Computed values

With PBEsol on HSE06 geometries, we obtain for an Ir_Ga center in GaN (charge -1, spin 3/2, about C3v symmetry, nucleus: Ga with 4 N at 1.93 to 1.95 Å, 6.38 Å from the atom with the most spin, mean of 6 alike) (remark: the isotropic part lacks core polarization) an isotropic hyperfine parameter a(⁶⁹Ga) of 4.57 MHz and a dipolar hyperfine coupling T(⁶⁹Ga) (A∥ = A_iso + 2T) of 0.20 MHz.